{"compound": "reaction Ti(CH3)* + H* → Ti* + CH4* on Si-terminated C54-TiSi2(111)", "method": "rev-vdW-DF2", "remark": "the saddle is only one stage's, and another may be higher; DFT didn't follow the whole path", "Ti-C distance in the transition state (breaking bond) [Å]": 2.12, "C-H distance in the transition state (forming bond) [Å]": 1.64, "magnitude of the transition state's imaginary frequency (rigid slab) [cm-1]": 856, "net Bader charge on the adsorbate in the transition state [e]": 0.69, "zero-point correction to the forward barrier [eV]": 0.00}
{"compound": "the Σ83 (119)[1-10] symmetric tilt grain boundary in fcc Au", "method": "PBEsol with spin–orbit coupling + Landauer transport", "remark": "the same calculation in r2SCAN missed its lab check; may include another fault beside the boundary; a lower structure may exist; may depend on the cell's size", "specific resistance [fΩ m²]": 0.168, "mean electron reflection probability [%]": 12.8, "Landauer conductance per area [×10¹⁵ S/m²]": 0.7604}
{"compound": "the aqueous cleavage of the Si-N bond of Si(OPO(OH)2)(OH)2-NHSiH3 (a cluster model of nitride in phosphoric acid) by HF with H3O⁺", "system": "3 further explicit waters, etchant at 1 mol/L, its parts already together, associative path", "method": "B3LYP-D4/C-PCM", "remark": "this method missed its lab check; ωB97M-V's Si-N barriers are far below those from measured etch rates", "Gibbs energy rise at 25 °C (between the two points that set ωB97M-V's barrier) [kJ/mol]": 15.8}
{"compound": "gaseous GeEt4", "system": "name: tetraethylgermane", "method": "ωB97M-V without VV10//ωB97X-D3(BJ)", "remark": "not checked against measurements", "mean static electronic polarizability [Å³]": 19.4}
{"compound": "α-cristobalite SiO₂(101) slab with 4.9 single Si–OH groups per square nanometer of surface", "system": "reaction O-GaMe2* + NH2 → O-GaMe(CH2)* + NH3 (hydrogen abstraction by a radical; following O-H* + GaMe3 → O-GaMe2* + CH4; the grafted Ga is bonded to one O and one OH of the surface), simulation cell of area 1.63 nm²", "method": "transition-state theory on RPBE//r2SCAN+rVV10", "remark": "not checked against measurements; a lower path may exist; depends by tenths of an eV on whether the radical is hydrogen-bonded; depends on whether the radical takes a hydrogen bond", "log10 of the rate constant of crossing the barrier in s⁻¹ (from the adsorbed state, 300 °C)": 8.5}
{"compound": "Cu monomer at a close-packed step on Al(100)", "method": "transition-state theory on r2SCAN+rVV10", "remark": "this method missed its lab check on barriers; the prefactor is assumed, and may be tenfold off", "rate per path of descending the step by exchange (25 °C) [s⁻¹]": 84, "rate per path of descending the step by exchange (100 °C) [s⁻¹]": 12000, "rate per path of descending the step by exchange (250 °C) [s⁻¹]": 3.5e+06, "rate per path of descending the step by exchange (400 °C) [s⁻¹]": 8.2e+07}
{"compound": "surface reaction Mo(NH₃)F₆(ads) → MoF₆(ads) + NH₃(ads) on Mo/N-terminated β-Mo₂N(001)", "method": "rev-vdW-DF2", "remark": "this method missed its lab check", "activation barrier from the adsorbed reactant [eV]": 0.98}
{"compound": "phosphosilicate glass with one P to eight Si (modelled as Si32P4O74)", "system": "one Kr atom, at one cell's lowest site, centred 2.78 Å from the nearest atom of the undisturbed glass, closest contact Kr to O 2.93 Å", "method": "PBE0-D3(BJ) on r2SCAN+rVV10 geometries", "remark": "not checked against measurements; the glass is a bond-switching model", "solution energy (from the free gas, negative if bound) [eV]": 0.04}
{"compound": "substrate-free HfO₂ film 8 cation layers thick, cut parallel to the (100) plane of the monoclinic P21/c crystal", "system": "clean surface", "method": "r2SCAN+rVV10", "remark": "not checked against measurements", "mean bond length in cation layer 1 (counted from the surface, mean of both faces) [Å]": 2.074, "mean bond length in cation layer 2 (counted from the surface, mean of both faces) [Å]": 2.121, "mean bond length in cation layer 3 (counted from the surface, mean of both faces) [Å]": 2.126, "mean bond length in cation layer 4 (counted from the surface, mean of both faces) [Å]": 2.125}
{"compound": "gaseous CH2NMe2", "system": "name: dimethylaminomethyl radical", "method": "ωB97M-V//ωB97X-D3(BJ)", "remark": "not checked against measurements", "vertical ionization energy [eV]": 6.31}
{"compound": "isolated neutral Be–Ti diatomic system", "system": "pair energy minus the sum of the isolated-atom energies, lowest state found", "method": "scalar-relativistic LDA", "remark": "not checked against measurements", "interaction energy (0.07 Å apart) [eV]": 11164.1, "interaction energy (0.1 Å apart) [eV]": 6598.2, "interaction energy (0.125 Å apart) [eV]": 4646.6, "interaction energy (0.15 Å apart) [eV]": 3443.6, "interaction energy (0.2 Å apart) [eV]": 2065.4, "interaction energy (0.25 Å apart) [eV]": 1316.0}
{"compound": "WSe₂ (tungsten diselenide)", "space_group": "No. 194", "system": "2H phase, stretched in the [0001] direction, transverse and shear stresses relaxed", "method": "r2SCAN+rVV10", "true tensile stress (at 1% tensile strain) [GPa]": 0.43, "true tensile stress (at 2.5% tensile strain) [GPa]": 0.90, "true tensile stress (at 5% tensile strain) [GPa]": 1.36, "true tensile stress (at 7.5% tensile strain) [GPa]": 1.62, "true tensile stress (at 8.8% tensile strain) [GPa]": 1.71, "true tensile stress (at 9.4% tensile strain) [GPa]": 1.70}